Calculated properties

crystal; space group; case; functional; remark; result
HfSiO4; I41/amd; F on O's site next to Ti on Hf's site, charge 0, spin 1/2, about Cs symmetry, nucleus: O with 1 Si at 1.62 Å, 1 Ti at 2.01 Å and 1 Hf at 2.21 Å, 2.01 Å from the atom with the most spin; DFT-HSE06; the sign means little, as η is near 1; "quadrupole coupling eQVzz/h of ¹⁷O -2.50 MHz; field-gradient asymmetry η 0.94"
hexagonal Ti2AlC; P63/mmc; interstitial N (N_i) diffusion, along [001], the slowest diffusion direction; PBEsol + harmonic transition-state theory on rescaled r²SCAN geometries and vibrations; "not checked against measurements; most of the impurity would be trapped at vacancies, so a measured diffusivity would be lower; reaching this path from the most stable site may cost more"; "log10 of the diffusivity in m²/s (100 °C) -50.2; log10 of the diffusivity in m²/s (400 °C) -30.0; log10 of the diffusivity in m²/s (800 °C) -20.7; activation energy of diffusion (Arrhenius slope at 400 °C) 3.35 eV; log10 of the diffusion prefactor D0 in m²/s (400 °C) -5.0"
intermediate 2 of the TaO(OH)2-OTaO(OH)2 + HF2⁻ reaction in water (Ta–O scission, cluster model of Ta2O5); -; "3 further explicit waters, etchant at 1 mol/L, a path on which the metal first binds the new group; at this point: with the bond whole and a new group other than water on the metal"; ωB97M-V/SMD//B3LYP-D4; -; Ta-F Wiberg bond order (new bond) 0.58
dicobalt hexacarbonyl tert-butylacetylene adsorbed on bare hexagonal La2O3(0001); -; associative (non-dissociative) adsorption at 0.83 nm⁻²; HSE06-D3//r²SCAN+rVV10; not checked against measurements; adsorption energy (negative if bound) -2.14 eV
cubic yttrium sesquioxide; Ia-3; bixbyite structure, uniaxial tension along [110], other stresses relaxed; DFT-r2SCAN; -; "distance between the Y-O neighbours that the load stretches most (at 12.5% tensile strain) 2.500 Å; distance between the Y-O neighbours that the load stretches most (at 15% tensile strain) 2.593 Å; distance between the Y-O neighbours that the load stretches most (at 17.5% tensile strain) 2.784 Å; distance between the Y-O neighbours that the load stretches most (at 20% tensile strain) 2.999 Å"
β-Si3N4(10-10) with 4.5 NH2/nm² and 4.5 NH/nm²; -; band of the antisymmetric N-H stretch of hydrogen-bonded NH2 bonded to Si (4 modes per cell) at the reacting site before the step N-H* + Hf(NMe2)4 → N-Hf(NMe2)3* + HNMe2, slab model with a cell area of 1.3 nm²; rev-vdW-DF2; -; mean length of the stretching bonds 1.025 Å
beta-gallium sesquioxide; C2/m; Hf-vacancy pair (Hf_Ga–V_Ga), Ga sites: CN = 4 to O, d_avg = 1.84 Å, and CN = 4 to O, d_avg = 1.84 Å, M = 1 μB (q = -1), 0 μB (q = -2), metastable at q = -1; DD-r²SCAN; "it has rearranged away from the named sites; one charge is never the lowest (negative U); the host also self-traps holes; from an extrapolated curve; such barriers missed their lab check, and real ones can be far lower"; classical capture barrier from the configuration-coordinate curves (hole capture at charge -2) 0.20 eV
Ga-Zn-O in the amorphous phase (Ga:Zn at. ratio 5:1); -; "Ga atom (bonded to 4 O; 3.03 Å from the defect) at interstitial H (charge -1; as a hydroxyl; nearest metals Ga at 2.4 Å, Ga at 2.6 Å, Zn at 2.7 Å, Ga at 3.0 Å and Ga at 3.2 Å)"; DFT-r2SCAN; "not checked against measurements; a learned potential made the glass; metals trap two of the electrons; includes a lasting rearrangement of the glass; without the cell's charged background, about 0.2 eV higher per unit of positive charge; with the core hole its sign may differ"; "initial-state Ga 1s binding-energy shift (relative to its element's mean in the defect-free film) -0.19 eV; initial-state Ga 1s binding-energy shift (relative to the same atom without the defect) -0.19 eV"
bare CoSi2(111), ending in a Si-Co-Si trilayer; -; ordered monolayer of the thiol C8H18S (R-SH → RS* + ½ H2, R = octyl), 4.1 × 10¹⁴ molecules/cm², 2 per cell; optB88-vdW on rev-vdW-DF2 geometries; not checked against measurements; reaction energy per molecule (from the uncoated surface and the gas, negative if favourable) -2.06 eV
amorphous In-Ga-Zn oxide (In:Ga:Zn = 1:4:1); -; "Ga atom (bonded to 5 O; 3.82 Å from the defect) at an O vacancy holding one H (charge -1; as H on metal; the missing O was bonded to 1 In, 1 Ga and 1 Zn; nearest metals Ga at 1.5 Å, In at 1.8 Å, Zn at 2.3 Å, In at 3.4 Å and Ga at 3.6 Å)"; DFT-r2SCAN; "not checked against measurements; a learned potential made the glass; metals trap two of the electrons, and in HSE06 such forms are almost never as stable as charge +1; without the cell's charged background, about 0.2 eV higher per unit of positive charge; with the core hole its sign may differ"; "initial-state Ga 1s binding-energy shift (relative to its element's mean in the defect-free film) 0.15 eV; initial-state Ga 1s binding-energy shift (relative to the same atom without the defect) -0.30 eV"
cubic ruthenium monosilicide; Pm-3m; Au incorporated on the Si sublattice (Au_Si), Δμ_i ≤ 0 and vacancy E_f ≥ 0 as the only bounds on the rich limits, no limits from other compounds; PBEsol on r²SCAN geometries; "not checked against measurements; may not be converged with the cell's size"; "solution energy (Ru-rich, Au from bulk Au) 1.90 eV; solution energy (Si-rich, Au from bulk Au) 2.82 eV"
otherwise adsorbate-free Ge(001)-(2×1); -; reaction F* + H* → HF(g) (recombinative desorption) at neighbouring atoms of two dimers in one row (Ge-F and Ge-H), 2.56 nm² simulation cell; rev-vdW-DF2//r²SCAN+rVV10; r2SCAN+rVV10 missed its lab check on barriers; "activation barrier 1.39 eV; reverse barrier (from the adsorbed products) 0.43 eV"